Calculated properties

## a-InGaZnO4 (low density, 5.53 g/cc), O atom (bonded to 1 Ga and 2 Zn; 2.63 Å from the defect) at interstitial H (charge -1; as H on metal; nearest metals In at 1.9 Å, In at 2.0 Å, Zn at 2.2 Å, Ga at 3.2 Å and Zn at 3.3 Å)
LAK on r²SCAN geometries results
remark: such values missed their lab check; a learned potential made the glass; usually not the lowest form at this charge
NQCC C_Q for ¹⁷O: 4.41 MHz

## a-In–Ga–Zn–O with cation ratio In:Ga:Zn = 1:1:4, O atom (bonded to 1 Ga and 2 Zn; 3.23 Å from the defect) at an O vacancy holding one H (charge -1; as H on metal; the missing O was bonded to 1 In and 3 Zn; nearest metals Zn at 1.6 Å, Zn at 1.8 Å, In at 2.0 Å, Zn at 2.1 Å and Zn at 3.5 Å)
LAK on r²SCAN geometries results
remark: such values missed their lab check; a learned potential made the glass; it may ionize in a larger cell; metals trap two of the electrons, and in HSE06 such forms are almost never as stable as charge +1
NQCC C_Q for ¹⁷O: 4.73 MHz